When GdScF₆ (space group Fm3̄m) is calculated with r²SCAN, the theoretical band gap is 6.43 eV.
When Li₅AuO₄ (space group C2/m) is calculated with r²SCAN, the theoretical band gap is 2.53 eV.
When AgBiTe2 (space group P63mc) is calculated with r2SCAN+rVV10, the theoretical band gap is 0.66 eV. In the lab, AgBiTe2 (rocksalt (B1), Fm-3m) shows a band gap of 0.3 eV.
When L21 Ni₂FeGa is calculated with PBE, the theoretical band gap is 0.00 eV.
When Na₃Mn₅Si₈O₂₄ (space group C2/m) is calculated with r2SCAN+U+rVV10, the theoretical band gap is 0.46 eV.
We ran r²SCAN on RbKHgS₂ (space group P4/nmm) and found that its theoretical band gap is 2.39 eV.
When Cs₄MgCr₃Br₁₂ (space group Im3̄) is calculated with r²SCAN, the theoretical band gap is 0.00 eV.
When Tl₂Pd₃S₄ (space group Fddd) is calculated with r²SCAN, the theoretical band gap is 0.86 eV.
We ran DD-r2SCANH on Be(BF₄)F (space group Cmc2₁) and found that its theoretical band gap is 15.71 eV.
When TlMoCl6 (space group R3) is calculated with r2SCAN+U+rVV10, the theoretical band gap is 1.96 eV.
We ran HSE06 on KAlSiO₄ (space group P31c) and found that its theoretical band gap is 6.34 eV.
We ran HSE06 on Li₂Mg(CO₃)₂ (space group C2/m) and found that its theoretical band gap is 6.63 eV.
We ran HSE06 on NaCuTe (space group P4/nmm) and found that its theoretical band gap is 1.64 eV.
When Sc₂BC₂ (space group I4/mmm) is calculated with r²SCAN, the theoretical band gap is 0.00 eV.
When Pd3VTe4 (space group P-43m) is calculated with PBE, the theoretical band gap is 0.00 eV.
When La₂SnI₂ (space group R3̄m) is calculated with rev-vdW-DF2, the theoretical band gap is 0.22 eV.